DFT results

A neutral Zn-on-Mg antisite in rhombohedral Ca2Mg3Zn in R-3m (24-atom cell, chemical potentials of the pure elements) was studied in r2SCAN+D3(BJ), where its defect formation energy equals -0.14 eV.
A neutral Zn-on-Ir antisite in monoclinic Ag2IrZn5 in C2/m (32-atom cell, chemical potentials of the pure elements) was studied in r2SCAN+SOC (remark: doubtful: it includes the strain energy of another functional's geometry), where its defect formation energy equals 1.06 eV.
A neutral Cu vacancy (site 1 of 4) in monoclinic Al4Cu4Mo3 in Cm (33-atom cell, chemical potentials of the pure elements) was studied in r2SCAN meta-GGA, where its defect formation energy equals 1.51 eV.
Within GGA-PBEsol, a neutral Zn vacancy (14-fold site) in tetragonal Cu2TaZn3 in P4/mmm (24-atom cell, chemical potentials of the pure elements) is found to have a defect formation energy of 1.52 eV.
A neutral Mg vacancy (next to 2 Ga and 10 Mg) in hexagonal GaMg14Sn in P-6m2 (32-atom cell, chemical potentials of the pure elements) was studied in DFT-LDA (remark: doubtful: it includes the strain energy of another functional's geometry), where its defect formation energy equals 0.83 eV.
A neutral Ta-on-W antisite (next to 3 Mo and 5 W) in trigonal MoTaW4 in P-3m1 (36-atom cell, chemical potentials of the pure elements) was studied in GGA-PBEsol (remark: doubtful), where its defect formation energy equals -0.37 eV.
Within r2SCAN meta-GGA, a neutral Mg interstitial in MgCd2Se3 in Cm (24-atom cell, from the pure elements) is found to have a defect formation energy of 1.45 eV.
Within r2SCAN+SOC, a neutral Sn-on-Ag antisite (12-fold site) in Ag5InSn in P4/mmm (28-atom cell, from the pure elements) (remark: doubtful: it includes the strain energy of another functional's geometry) is found to have a defect formation energy of 0.62 eV.
Within HSE06 hybrid DFT, a neutral Mo vacancy (site 3 of 3) in tetragonal AgMo7 in P4/mmm (Mo-rich limit, 32-atom supercell) (remark: doubtful: it includes the strain energy of another functional's geometry) is found to have a defect formation energy of 3.41 eV.
Within LAK, a neutral Ta-on-Nb antisite (site 2 of 6) in monoclinic AsNb6P7Ta2 in Pm (32-atom cell, chemical potentials of the pure elements) (remark: doubtful: it includes the strain energy of another functional's geometry) is found to have a defect formation energy of 0.10 eV.
Within HSE06 hybrid DFT, a neutral Ta-on-Ga antisite in trigonal Ga3Hf3Ta2 in P-31m (48-atom cell, chemical potentials of the pure elements) (remark: doubtful: it includes the strain energy of another functional's geometry) is found to have a defect formation energy of 2.27 eV.
Within HSE06 hybrid DFT, a neutral Y vacancy in hexagonal Co3Cu2Y in P6/mmm (36-atom cell, chemical potentials of the pure elements) (remark: doubtful: it includes the strain energy of another functional's geometry) is found to have a defect formation energy of 3.84 eV.
Within HSE06 hybrid DFT, a neutral O interstitial in LaPO4 in P6222 (36-atom cell, from the pure elements) is found to have a defect formation energy of 2.00 eV.
Within r2SCAN meta-GGA, a neutral Ir-on-Ge antisite (site 3 of 3) in tetragonal Ge7Ir5 in I4mm (Ge-rich limit, 36-atom supercell) is found to have a defect formation energy of 2.04 eV.
Within r2SCAN+rVV10, a neutral Pd-on-Cl antisite in a sheet of Cl2Pd (Pd-rich limit, 36-atom supercell) (remark: doubtful: it includes the strain energy of another functional's geometry) is found to have a defect formation energy of 2.65 eV.
A neutral N vacancy (next to 2 Al, 1 In and 3 Sc) in monoclinic AlInN6Sc4 in Pm (24-atom cell, chemical potentials of the pure elements) was studied in r2SCAN meta-GGA, where its defect formation energy equals 3.42 eV.
Within r2SCAN meta-GGA, a neutral As vacancy (site 8 of 8) in monoclinic Al4As8GaIn3 in Pm (32-atom cell, chemical potentials of the pure elements) is found to have a defect formation energy of 3.32 eV.
A neutral Ti-on-Zr antisite (site 3 of 3) in Zr5Ti3N8 in P2/m (32-atom cell, from the pure elements) was studied in BEEF-vdW (remark: doubtful: it includes the strain energy of another functional's geometry), where its defect formation energy equals 0.16 eV.
A neutral Sn interstitial in Pb4Sn2S3Te3 in P3m1 (48-atom cell, from the pure elements) was studied in r2SCAN meta-GGA (remark: doubtful), where its defect formation energy equals 2.21 eV.
A neutral P vacancy in BaSrPBr in R3m (28-atom cell, from the pure elements) was studied in PBEsol+D3 (remark: doubtful: it includes the strain energy of another functional's geometry), where its defect formation energy equals 4.21 eV.
A neutral B-on-Al antisite in AlBNP in Pmc21 (64-atom cell, from the pure elements) was studied in MACE-MPA-0+D3(BJ) (machine-learned potential), where its defect formation energy equals 1.85 eV.
Within optB88-vdW, a neutral N vacancy (site 5 of 6) in Ga2B5N6As in Cm (42-atom cell, from the pure elements) (remark: doubtful: it includes the strain energy of another functional's geometry) is found to have a defect formation energy of 2.70 eV.
A neutral Mg-on-Si antisite in a sheet of MgO6Si2Sn (30-atom cell, chemical potentials of the pure elements) was studied in HSE06 hybrid DFT (remark: doubtful: it includes the strain energy of another functional's geometry), where its defect formation energy equals 5.88 eV.
Within vdW-DF2, a neutral Pd-on-Ga antisite in rhombohedral GaPdSrZn in R3m (32-atom cell, chemical potentials of the pure elements) (remark: doubtful: it includes the strain energy of another functional's geometry) is found to have a defect formation energy of -0.51 eV.